First-principles data

crystal; symmetry; case; method; result; experiment
tetragonal Li3NiMn2F12; I4_1md; -; HSE06; cell volume per atom 11 Å3/atom; -
rhombohedral sodium metaniobate; R-3c; -; r²SCAN; formation energy per atom -2.7 eV/atom; NaNbO3 (Pbcm): formation enthalpy -1315.9 kJ/mol, or -2.7277 eV/atom (298 K)
orthorhombic Tl2HfO3; Pnma; -; r²SCAN; formation energy per atom -2.2 eV/atom; -
hexagonal VWC2; P6_3/mmc; ion: Cu, by: interstitial; the learned potential PET-MAD (on structures that it relaxed and DFT didn't); Cu interstitial migration energy E_m (machine learning interatomic potential) 3.13 eV; -
Te; I4/mmm; -; PBE; magnetic moment 0.0 μ_B/atom; -
orthorhombic U3B2N3; Cmmm; -; r²SCAN; "calculated density 12.64 g/cc; energy above the lowest-energy combination of other phases 22 meV per atom; crystal binding energy relative to isolated atoms 6.67 eV/atom; density of states at the Fermi level 0.56 per eV per atom"; -
PbSe; R-3c; -; r2SCAN+rVV10; formation energy per atom -0.6 eV/atom; PbSe (Fm-3m): formation enthalpy -24.6 kcal/mol (298 K)
cubic Hg3Te2Cl2; I2_13; -; r2SCAN+rVV10; magnetic moment 0.0 μ_B/atom; -
ThHfPt2; Pmn21; no spin; r²SCAN; "calculated density 15.48 g/cc; crystal binding energy relative to isolated atoms 7.14 eV/atom; density of states at the Fermi level 0.652 per eV per atom"; -
rhombohedral NaU3O8; R-3; -; r2SCAN+U; "calculated density 9.29 g/cc; energy above the lowest-energy combination of other phases 3 meV per atom"; -
tetragonal GeAs2O5; I-4; -; PBE; cell volume per atom 25 Å3/atom; -
antiperovskite Ba3SnO; Pm-3m; -; r²SCAN; B_0 41 GPa; -
hexagonal Sr2HgF6; P-62m; -; r²SCAN; formation energy per atom -3.3 eV/atom; -
Mo4TcGeB2; I4/mcm; -; r²SCAN; cell volume per atom 13 Å3/atom; -
hexagonal NaGaGe; P6_3/mmc; -; r²SCAN; B_0 37 GPa; -
Cs2TiBr6; Fm-3m; -; r2SCAN+rVV10; "ΔE for Br(s) release 1.34 eV/atom; first-step mass loss due to Br release 10.1 %"; -